crystal & symmetry & case & method & result & experiment \\
\hline
Tl4As2O7 & C2/c & - & r2SCAN+rVV10 & net magnetic moment 0.0 μB/atom & - \\
CsBe4P3 & P4/mmm & - & DFT-HSE06 & calculated least direct gap 1.52 eV & - \\
osmium disilicide & Cmce & - & DFT-r2SCAN & shear modulus 135 GPa; Young's modulus 336 GPa & - \\
RhSbAs & P21/c & - & DFT-HSE06 & calculated band gap 0.6 eV & band gap = 0.4 eV (ceramic, 300 to 500 K, thermal gap, approximate, resistivity vs temperature) \\
Cu2Mn(AsO4)2 & P-1 & - & r2SCAN+U & calculated least direct gap 1.39 eV & - \\
ScPtIn & P-62m & - & Eliashberg theory (on r2SCAN's linear response, with PBEsol's spin-orbit correction) & Sommerfeld coefficient γ in r2SCAN, with any correction for spin-orbit coupling 8.54 mJ/(mol K²); superconducting temperature by anisotropic Eliashberg theory in r2SCAN, with any correction for spin-orbit coupling 2.8 K; electron-phonon coupling λ 0.64; superconducting temperature by isotropic Eliashberg theory 2.2 K; spread of the superconducting gap over the Fermi surface in r2SCAN, with any correction for spin-orbit coupling 71 %; London penetration depth without defects 75 nm & - \\
Mg3TaIr4 & Im-3m & spin-orbit: if heavy & Ziman's formula (on r2SCAN's electron-phonon coupling, with PBEsol's spin-orbit correction) & rise of the phonon-limited resistivity with temperature at 300 K 0.360 % per K & - \\
CaFeGe2O6 & C2/c & - & r2SCAN+U & net magnetic moment 0.0 μB/atom & - \\
CoSO4 & Cmcm & - & r2SCAN+U & density 3.84 g/cm³; energy above competing phases -121 meV/atom & density = 3.87 g/cm³ (low-temperature orthorhombic, NiSO4 type, powder, 298 K) \\
Hg5Re2O10 & P21/c & - & r2SCAN+rVV10 with the gap of HSE06, with independent particles & film's extinction coefficient k at 633 nm 0.00; film's refractive index n at 633 nm 2.39 & - \\
OsIr3 & Pm-3m & - & DFT-r2SCAN & volume 14 Å³/atom & - \\
AgCdAlTe3 & Cc & - & r2SCANh & net magnetic moment 0.0 μB/atom & - \\